{"compound": "tetragonal Ba₂VSbO₆", "space_group": "#123", "method": "LDA", "remark": "doubtful: it includes the strain energy of another functional's geometry", "E_f [eV atom⁻¹]": -2.65}